Cl substituting for Ti at the (101) twin boundary in C54 TiSi2, 1.24 solute atoms per nm², with a the shortest axis and c the longest; RPBE (remark: not checked against measurements); segregation energy at the most favourable site relative to the corresponding bulk TiSi2 site, negative if bound -0.34 eV